Simulation summary

[DFT-r2SCAN] Zr8Zn4In3Ga in Immm (remark: doubtful: it includes the strain energy of another functional's geometry): excess enthalpy over a mechanical mixture of I4/mmm Zr2ZnIn and I4/mmm Zr2ZnGa = 2.455 meV/atom